DFT results

Formula, Case, Functional, Remark, Drag-back force on the escaping fragment at 13.06 fs [eV/Å], Drag-back force on the escaping fragment at 23.65 fs [eV/Å], Drag-back force on the escaping fragment at 37.15 fs [eV/Å], Drag-back force on the escaping fragment at 51.36 fs [eV/Å], Drag-back force on the escaping fragment at 65.86 fs [eV/Å], Drag-back force on the escaping fragment at 85.14 fs [eV/Å]
chlorinated monoclinic HfO2(-111) with 2.3 terminal and 6.9 bridging Cl per nm², "recoil ejection of HfCl from the surface, kick along the outward normal to the group HfCl as a whole with ligands that it shared with its neighbours, which has 4 Hf-O, 2 Hf-Cl and 2 Cl-Hf bonds to the surface and whose Hf lies 2.16 Å below the highest atom, 1.31 nm² cell at 0 K, one trajectory after a recoil of 22.87 eV, the departing fragment being the kicked atoms with any ligands that hung on them, less any that have broken away", r2SCAN molecular dynamics, "may be off, as the trajectory didn't conserve energy well", 5.78, 5.39, 4.72, 6.01, 7.58, 8.97